DFT results

scalar-relativistic PBE0 gives a pair of neutral Se and Tl atoms in vacuum (lowest-energy electronic solution found, head-on encounter, energy as ECM) (remark: not checked against measurements; lacks spin-orbit coupling, which matters here) a minimum approach distance at an energy of 1 eV of 1.919 Å, a minimum approach distance at an energy of 3 eV of 1.838 Å, a minimum approach distance at an energy of 10 eV of 1.669 Å, a minimum approach distance at an energy of 30 eV of 1.452 Å and a minimum approach distance at an energy of 100 eV of 1.184 Å.

DFT (r2SCAN) predicts that Pca2₁ HfO2 with 12.5% Ce on the cation sites (biaxially strained (0%) (001) film, one Hf28Ce4O64 special quasi-random supercell, monodomain state, direction 1 the long axis and direction 3 the polar axis, with P measured from fluorite) (remark: not checked against measurements) has a C11 of 351 GPa, a C22 of 395 GPa, a C33 of 391 GPa, a C23 of 137 GPa, a C13 of 112 GPa and a C12 of 141 GPa.

r²SCAN on r²SCAN+rVV10 geometries gives an O atom (in CO2; bonded to C, and to Si of the surface) of reacted CO2 (turned into C2H3O2 (with CH3 from the slab, on Si)) on amorphous SiO2 surface at a coverage of 4.1 Si-CH3 groups per nm² (coverage 0.69 × 10¹⁴ cm⁻²) (remark: one small patch, and a learned potential made the glass; other products may be lower) a net Bader charge of the oxygen atom in the ground state of -1.38 e, a Q_Bader of O (final state, incl. core-hole charge) of -0.78 e and a Bader electrons gained by the adsorbate upon core-hole creation (overestimates the charge transfer) of 0.38.

r²SCAN+rVV10//rev-vdW-DF2 gives the reaction 2 Ru(chd)(CO)3(g) + 3/2 Si2H6(g) → Ru2Si3(s) + 2 C6H6(g) + 6 CO(g) + 13/2 H2(g) (chd: 1,3-cyclohexadiene) (remark: this method missed its lab check, putting depositions too far uphill) an electronic energy of reaction of 1.92 eV, a reaction free energy at 200 °C with each gas at 1 bar of -5.63 eV, a reaction free energy at 300 °C with each gas at 1 bar of -7.00 eV and a reaction free energy at 400 °C with each gas at 1 bar of -8.37 eV.